Calculated properties

With LAK + Landauer transport, we obtain for the bcc Mo(110)/Mo(110) interface with 7.1 × 10¹⁴ B atoms/cm² between the two sides (stacking from bottom to top, close-packed rows parallel) (remark: the same calculation in r2SCAN missed its lab check on sharp joins of pure metals; an idealized interface) a RA product of 0.380 fΩ m², a mean electron reflection probability of 29.8 % and a ballistic Landauer conductance per unit area of 0.7838 ×10¹⁵ S/m².
With a collision-limit estimate on PBE0-D3(BJ), we obtain for the gas-phase reaction GaH2Cl → GaH2 + Cl (remark: not checked against measurements) a log10 of the upper-bound first-order rate constant (s⁻¹) in the high-pressure limit at 200 °C of -32.2, a log10 of the upper-bound first-order rate constant (s⁻¹) in the high-pressure limit at 300 °C of -23.7 and a log10 of the upper-bound first-order rate constant (s⁻¹) in the high-pressure limit at 400 °C of -17.8.
With r²SCAN+rVV10, we obtain for a freestanding Hf0.5Zr0.5O2 membrane with (010) faces and 6 cation layers, derived from the monoclinic P21/c polymorph (alternating Hf and Zr planes, 2 HF adsorbed per 27 Å² cell on each surface) (remark: not checked against measurements) a surface stress along the 5.11 Å cell edge (tensile positive) of -0.98 N/m, an in-plane surface stress normal to the 5.11 Å lattice vector (positive = tensile) of -1.22 N/m and an unsigned shear surface stress along the cell's 5.11 Å side of 0.48 N/m.
With ωB97X-D3(BJ), we obtain for the transition state of the gas-phase protolysis Ir(MeCp)(chd) + HI → Ir(chd)I + MeCpH (singlet path; MeCpH: 1-methylcyclopentadiene, chd: 1,3-cyclohexadiene) a bond-breaking Ir···C distance of 2.21 Å, a Mayer bond order for the Ir-C bond being cleaved of 1.82, a bond-breaking H···I distance of 2.52 Å, a Mayer bond order for the H-I bond being cleaved of 0.19, a r(Ir–I) for the bond being formed of 3.91 Å and a Mayer bond order of the developing iridium–iodine bond of 0.12.